First-principles data

rev-vdW-DF2 run on CFO* on Mo(110) finished: Bader charge on the adsorbate (net) = -1.16 e, Δφ on adsorption at 1.12 nm² per adsorbate = 0.15 eV, upper end of the adsorbate's harmonic vibrational spectrum = 1023 cm^-1
r2SCAN+rVV10 run on SiMe3Cl adsorbed on Si(100)-(2×1), with one OH and one H on each dimer, and every OH on the same side of the row, coverage 0.85 per nm², intact finished: Bader charge on the adsorbate (net, positive for electron loss) = 0.04 e, vacuum-level change caused by the adsorbate = -0.42 eV